Task: estimate the r2SCAN meta-GGA result for Ca2Ga5Sn (space group Cmcm, orthorhombic).
Answer: average interband ε₂ between 800 and 2500 nm 37

Task: estimate the r2SCAN meta-GGA result for La2PdCu3Sb4 (space group P-4m2, tetragonal).
Answer: average interband ε₂ between 800 and 2500 nm 25